Simulation summary

Formula, Symmetry, Case, measured, Method, Remark, Result
In2TeS2, I41md, -, -, r2SCAN+rVV10, -, computed min. direct gap 2.03 eV
(10-13)-oriented MgZrN2 surface, P3m1, -, -, DFT (r2SCAN), may be polar, surface energy 1.8 J/m^2
Bi3OTe3, P6_3/m, -, -, r2SCAN+rVV10, -, atomic volume 32 Å³ per atom
Sc7In24AlS48, R3, -, -, r2SCANh, -, computed band-gap energy 2.4 eV
Mg2Pt5Si3, P4/mbm, -, -, r2SCAN+rVV10, -, atomic volume 15 Å³ per atom
MgRuSb, P4/nmm, -, -, r2SCAN+rVV10, -, mass per unit volume 7.07 g/cm³; energy relative to competing phases -27 meV/atom; cohesive energy of the solid 4.12 eV/atom; total DOS at the Fermi energy 0.61 per eV per atom
CrNb7Si8O32, I-42m, -, -, DFT (r2SCAN), -, mass per unit volume 4.74 g/cm³; energy relative to competing phases 108 meV/atom; cohesive energy of the solid 6.47 eV/atom; total DOS at the Fermi energy 0.22 per eV per atom
hexagonal Pd2Ge, P-62m, without spin polarization, "Pd2Ge (Fe2P type, P-62m): density 10.69 g/cm³ (X-ray density)", DFT (r2SCAN), -, mass per unit volume 10.50 g/cm³; cohesive energy of the solid 4.55 eV/atom; total DOS at the Fermi energy 0.21 per eV per atom
(101)-oriented FeGa surface, P4/mmm, -, -, DFT (r2SCAN), "on (101), next to Fe", "r2SCAN transition-state energy for H2 dissociation 0.00 eV; E_ads(dissociated H2, adjacent fragments, r2SCAN) -0.50 eV"
Y2Zr2N3, C2/m, -, -, DFT (PBEsol), -, E_surf for the lowest-energy termination of the most easily formed face 1.37 J/m^2; electron work function for the energetically most favorable surface orientation and termination 2.99 eV
TiSnO4, Cmmm, -, -, derived from a search for surface states (r2SCAN), the crystal distorts in a learned potential, semilocal E_g(surface)/E_g(bulk) 98 %
BaLaSi2, Cmcm, -, -, DFT (r2SCAN), -, Wulff shape elongation 1.36; equilibrium morphology flatness 1.317; percentage of total facet area from the dominant form in the equilibrium morphology 24 %; average surface energy of the equilibrium crystal shape 0.68 J/m^2; energy of formation for a particle 5 nanometres in size -0.524 eV/atom; sphericity of the Wulff shape 0.91
(010)-oriented M'-type lutetium tantalate surface, -, -, -, the study of adsorption in HSE06+D4 (starting from r2SCAN's structures), -, E_ads of OH (HSE06+D4) 2.16 eV
Fe3Al2Si3, P-1, (010) surface, -, RPBE, -, E_ad of C using RPBE 2.17 eV
TaPt6Zn, P4/mmm, -, -, DFT (r2SCAN), -, modulus of rigidity 102 GPa; tensile modulus 271 GPa
CoAl2O4, Fd-3m, -, formation enthalpy -1947 kJ/mol (298 K), r2SCAN+U, -, heat of formation -2.8 eV/atom
BaTa6O16, Amm2, -, -, DFT (r2SCAN), no self-trapped carrier was found, electron self-trapping energy 0.00 eV
HgAlSbTe, R3m, -, -, DD-RSH-CAM with spin-orbit coupling, -, computed band-gap energy 0.9 eV
Gd3MoO7, P2_12_12_1, -, -, r2SCAN+U, -, largest atomic magnetic moment 6.86 μ_B; saturation magnetization 0.00 T; energy of the lowest non-ferromagnetic order relative to the ferromagnetic state -3 meV per magnetic atom
(331)-oriented HfZrZn2 surface, Fm-3m, -, -, DFT (r2SCAN), -, surface energy 2.0 J/m^2
NaAuPb2, Cmcm, -, -, DFT (r2SCAN), -, atomic volume 27 Å³ per atom
(110)-oriented Ta2Ni3S8 surface, Pbam, -, -, r2SCAN+rVV10, -, EA (semi-local DFT) 5.03 eV; semilocal IP 5.69 eV
Ca3Ti2O7, Cmc2_1, rhodium-for-titanium substitution (RhTi), -, "r2SCAN, against HSE06's band edges", -, "donor ionization energy ΔE_D from the conduction band edge 2.37 eV; acceptor charge transition level referenced to the VBM 2.04 eV; deepest defect energy level (above the VBM or below the CBM, whichever is closer) 2.02 eV"
In3Se4, R-3m, (0001) surface, -, rev-vdW-DF2, -, work function Φ 5.3 eV
(100)-oriented alpha-cadmium diphosphide surface, -, -, -, band alignment in G0W0 (on r2SCAN's bands), -, quasiparticle ionisation energy (IE) from G_0W_0 5.45 eV; G0W0 electron affinity of the most stable surface 3.30 eV
CeTa2Ru3, P4/mmm, -, -, DFT (r2SCAN), -, compression modulus 188 GPa
(011)-oriented V12Ga3Ge surface, Pmmm, -, -, DFT (r2SCAN), -, work function Φ 4.2 eV
Zn2SnS4, I-4, -, -, hybrid DFT (HSE06), -, computed band-gap energy 2.6 eV
(001)-oriented Ti5Al2Sn surface, I4/mmm, -, -, "RPA, on RPBE's structures", -, RPA adsorption energy of CO -3.04 eV
CoNiSi, Pnma, no spin, -, DFT (r2SCAN), -, computed band-gap energy 0.0 eV
CdAl4O7, C2/c, -, -, "a calculation of effective masses (r2SCAN on HSE06's structure, without spin-orbit coupling)", -, splitting between the spin-up and spin-down conduction band minima 0.00 eV; vertical energy gap from the conduction band edge to the next band up 2.54 eV; smallest energy separation to the next band among states near the valence band maximum 0.30 eV; smallest principal effective mass of holes 0.74 m_e; energy separation between the VBM and the opposite-spin valence band edge 0.00 eV; energy separation between the highest and second-highest valence bands at the VBM k-point 0.43 eV
PtCuGe24Si32P6, P1, -, -, DFT (r2SCAN), -, compression modulus 86 GPa